DFT results

| compound | case | method | remark | lower limit of log10 of the uptake rate on Cu(111) over that on SiO2 (250 °C) | lower limit of log10 of the uptake rate on Cu(111) over that on SiO2 (400 °C) | lower limit of log10 of the uptake rate on Cu(111) over that on SiO2 (550 °C) | upper limit of log10 of the uptake rate on Cu(111) over that on SiO2 (250 °C) | upper limit of log10 of the uptake rate on Cu(111) over that on SiO2 (400 °C) | upper limit of log10 of the uptake rate on Cu(111) over that on SiO2 (550 °C) |
|---|---|---|---|---|---|---|---|---|---|
| bare Cu(111) versus amorphous SiO2 with 4.1 OH per nm² | initial uptake of MoOF4 with no inhibitor, precursor at 10 Pa | transition-state theory on optB88-vdW//r²SCAN+rVV10 (no better than guessing on published processes) | r2SCAN+rVV10 missed its lab check on sticking probabilities; first steps on ideal surfaces, not a film's selectivity; one patch of a glass that a learned potential made; the limits are for a further step that takes 1 s or no time; the slab has a lower form; this approach missed its lab check on selectivity; uptake on Cu(111) may be too low | -16.0 | -15.3 | -14.6 | -4.7 | -3.7 | -2.8 |